Computed values

La substituting for Ba in Ba2Ti5O9 (P4/mmm) (1 in 4) was studied in MS0, where its DOS within ~0.4 eV of EF equals 0.291 states/eV per atom.